{"formula": "zinc-blende GaP", "sg": "F-43m", "case": "Mg on Ga's site next to a vacancy of P, charge +1, spin 1/2, about C3v symmetry, nucleus: P with 4 Ga at 2.32 to 2.39 Å, 2.32 Å from the atom with the most spin, mean of 3 alike", "xc": "DD-PBE0 on HSE06 geometries", "remark": "this charge is never the stable one; the isotropic part lacks core polarization", "³¹P Fermi contact hyperfine constant [MHz]": 1.14, "anisotropic part of the ³¹P hyperfine tensor, (A∥ − a_iso)/2 [MHz]": 6.20}